First-principles data

We ran r2SCAN on ZrB8 in P-1 and found that its formation energy from the elements is -0.26 eV/atom.
We ran HSE06 on Ba2SiP4 in I-42d and found that its theoretical E_g is 1.56 eV.
We ran r2SCAN on Tl2GeS3 in Cmc21 and found that its volume per atom is 29.6 A^3/atom.
When Zn2N in R-3m is calculated with r2SCAN, the formation energy from the elements is 0.12 eV/atom.
When SmAgUO5 in P21/c is calculated with r2SCAN (remark: 4f levels left out), the theoretical minimum direct band gap is 1.60 eV.
We ran r²SCAN+rVV10 on Mn7As3 in P63mc and found that its formation energy from the elements is -0.24 eV/atom.
When CuNbO4 in Pbcm is calculated with r2SCAN, the theoretical minimum direct band gap is 0.71 eV.
When δ-aluminum oxyhydroxide in Pmn21 is calculated with HSE06, the theoretical minimum direct band gap is 7.95 eV.
We ran r2SCAN on Al3O4 in C2/c and found that its volume per atom is 9.4 A^3/atom.
When ScTi3N5 in Cm is calculated with r2SCAN, the formation energy from the elements is -1.75 eV/atom.
When Sr3RuO5 in P4/mbm is calculated with HSE06 (remark: the magnetic order is undecided), the net magnetic moment μ is 0.00 Bohr magnetons per atom.
When BiPtGaSe4 in Pnma (ISPIN = 1) is calculated with r²SCAN+rVV10, the volume per atom is 25.6 A^3/atom.
When Fe4CoNiPd2Al8 in P3m1 is calculated with r²SCAN+rVV10, the formation energy from the elements is -0.43 eV/atom.
When MoCo3Ni3 in P21/m is calculated with r2SCAN (remark: the magnetic order is undecided), the site magnetic moment (max.) is 2.00 μ_B, the μ_0M_s is 0.82 T, the unsigned degree of spin polarisation at E_F is 28 % and the ferromagnetic stabilization energy relative to the lowest competing magnetic order is 0.0 meV per magnetic atom.
When ZnWSiN4 in P21 is calculated with r2SCAN, the density ρ is 6.23 g/cm³, the energy relative to the most stable decomposition products is 216 meV atom⁻¹ and the crystal binding energy relative to isolated atoms is 5.29 eV/atom.
We ran r2SCAN on Fe2IrB2 in P4/mbm and found that its net magnetic moment μ is 0.00 Bohr magnetons per atom.
We ran r2SCAN on Ti6Co16Si7 in Fm-3m and found that its volume per atom is 11.7 A^3/atom.
When Ag2VO(SO4)2 in Cc is calculated with r²SCAN+U+rVV10 (remark: the magnetic order is undecided), the site magnetic moment (max.) is 0.72 μ_B, the μ_0M_s is 0.07 T and the ferromagnetic stabilization energy relative to the lowest competing magnetic order is 0.0 meV per magnetic atom.
When YMn2Co3 in P6/mmm is calculated with r2SCAN, the site magnetic moment (max.) is 3.35 μ_B, the μ_0M_s is 1.44 T, the unsigned degree of spin polarisation at E_F is 52 % and the ferromagnetic stabilization energy relative to the lowest competing magnetic order is 96 meV per magnetic atom.
We ran r²SCAN+U on Ni2CoO3 in P63/mmc and found that its G is 90 GPa and its E-modulus is 237 GPa.
When NiNbF8 in P-1 is calculated with r²SCAN+U+rVV10, the theoretical minimum direct band gap is 1.45 eV.
When VSeF2 in P1 is calculated with r²SCAN+U+rVV10, the formation energy from the elements is -2.21 eV/atom.
We ran r2SCAN on Ba3Zn2Sc2P2O5 in I4/mmm and found that its density ρ is 5.30 g/cm³ and its crystal binding energy relative to isolated atoms is 5.27 eV/atom.
When Ta3Cr in Pm-3n is calculated with r2SCAN, the density ρ is 14.49 g/cm³, the energy relative to the most stable decomposition products is 87 meV atom⁻¹, the crystal binding energy relative to isolated atoms is 6.76 eV/atom and the total density of states (TDOS) at E_F is 0.93 per eV per atom.